Simulation summary

compound & system & theory & remark & result \\
\hline
Ru(0001)-(2×2) with 0.25 ML of O in hcp sites & C atom (bonded to 3 H and C) of intact adsorbed EtSH, coverage 0.99 per nm² & PBEsol ΔSCF on r2SCAN+rVV10 geometries & its lab check passed, but had no case like this & C 1s core-level binding energy relative to EF (calibrated against one experimental peak) 284.67 eV \\
the reaction CH2C(O)CHCHCHCH* + O* → CH2C(O)CHCCHCH* + OH* on Rh(111) & - & rev-vdW-DF2 & not checked against measurements & ΔE of reaction with adsorbates at infinite separation 0.22 eV \\
a-Ta₂O₅ with a surface OH coverage of 4.7 per nm² & MoO2Cl2 adsorbed on a full inhibitor layer of butanethiol (bound by BuSH + OH* → C4H9S* + H2O; 3.1 per nm²), less one molecule per cell,, 1.27 nm² cell, gas at 10 Pa & transition-state theory on HSE06-D3(BJ)//r2SCAN+rVV10 & not checked against measurements; one patch of a glass that a learned potential made; the slab has a lower form; with estimated vibrations & log₁₀ of the equilibrium fractional surface coverage of the undissociated molecule at 400 °C, reactions excluded -5.0 \\
Ca substituting for Al at the (10-14) twin boundary in corundum Al2O3 & substituting on the most compressed Al site, charge -1, one solute atom per 0.67 nm² & r²SCAN & not checked against measurements; no finite-size charge correction; the two grains differ in potential & solute binding energy relative to a substitutional site in bulk Al₂O₃, negative if bound 0.50 eV \\